DFT results

Crystal & Symmetry & Functional & Result & experiment \\
\hline
MoO$_2$ (molybdenum dioxide) & Pbcn, #60 & r²SCAN & density 6.542 g/cm³; mean distance to the nearest neighbour 1.989 Å; lattice constant a 4.830 Å; lattice constant b 5.674 Å; lattice constant c 4.740 Å; shortest distance from Mo to another atom 1.989 Å & MoO2 (P21/c): density = 6.47 g/cm³ (given as specific gravity) \\
ordered Zr$_{0.75}$Ti$_{0.25}$Sb & P$\bar{3}$m1, #164 & r²SCAN & density 6.946 g/cm³; mean distance to the nearest neighbour 2.859 Å; lattice constant a 4.083 Å; lattice constant c 26.78 Å & - \\
VW$_3$Se$_7$Te & P3m1, #156 & r2SCAN+D3(BJ) & density 8.434 g/cm³; mean distance to the nearest neighbour 2.533 Å; lattice constant a 3.331 Å; lattice constant c 26.29 Å; mean distance from the V site to its 6 nearest neighbours 2.563 Å & - \\
CoAlSn & I4mm, #107 & PBEsol & density 7.414 g/cm³; mean distance to the nearest neighbour 2.588 Å; lattice constant a 3.294 Å; mean distance from the Co site to its 14 nearest neighbours 2.886 Å & - \\
PtNi$_5$ & P$\bar{6}$2m, #189 & PBEsol & density 11.99 g/cm³; mean distance to the nearest neighbour 2.497 Å; lattice constant a 4.360 Å; lattice constant c 4.112 Å; mean distance from the Pt site to its 12 nearest neighbours 2.529 Å & - \\
Cr$_2$Al & I4/mcm, #140 & PBEsol & density 5.629 g/cm³; mean distance to the nearest neighbour 2.180 Å; lattice constant a 5.671 Å; lattice constant c 4.806 Å; mean distance from the Al site to its 10 nearest neighbours 2.505 Å & Cr2Al (I4/mmm): density = 5.633 g/cm³ (X-ray) \\
MgPb$_3$SnSe$_5$ & R3m, #160 & r²SCAN & density 7.067 g/cm³; mean distance to the nearest neighbour 2.975 Å; lattice constant a 4.238 Å; lattice constant c 52.55 Å; mean distance from the Se site to its 6 nearest neighbours 3.012 Å & - \\
Cu5Zn4Al & P4/mmm & r²SCAN & density 8.043 g/cm³; mean distance to the nearest neighbour 2.533 Å; lattice constant a 2.978 Å; lattice constant c 14.11 Å; mean distance from the Al site to its 14 nearest neighbours 2.707 Å & - \\
Sr$_2$HgSn & Pm$\bar{3}$m, #221 & r²SCAN & density 6.338 g/cm³; mean distance to the nearest neighbour 3.446 Å; lattice constant a 8.033 Å & - \\
Mg$_2$Ir$_4$InGe$_3$ & P$\bar{4}$m2, #115 & r²SCAN & density 10.84 g/cm³; mean distance to the nearest neighbour 2.584 Å; lattice constant a 4.015 Å; lattice constant c 10.93 Å; mean distance from the Mg site to its 16 nearest neighbours 3.236 Å & - \\
LaIrAg & Imma, #74 & r²SCAN & density 11.89 g/cm³; mean distance to the nearest neighbour 2.873 Å; lattice constant a 5.270 Å; lattice constant b 5.772 Å; lattice constant c 8.062 Å; mean distance from the Ag site to its 6 nearest neighbours 2.750 Å & - \\
BaAg$_2$SiTe$_3$Se & Cmm2, #35 & HSE06 & density 5.632 g/cm³; mean distance to the nearest neighbour 2.668 Å; lattice constant a 10.43 Å; lattice constant b 10.70 Å; lattice constant c 8.910 Å; mean distance from the Te site to its first shell of neighbours 2.504 Å & - \\